GaBP₂ [P6̄m2, #187] / LDA (remark: doubtful) / hole conductivity effective mass (directional harmonic mean): 0.511 m0